formula  space group  functional  remark  maximum zone-center phonon frequency (no LO-TO splitting) [cm-1]
lead strontium hafnium oxide Pb2SrHf2O7  I4/mmm  DFT-HSE06  without LO-TO splitting  749
BiScO2S  P4mm  DFT-r2SCAN  without LO-TO splitting  535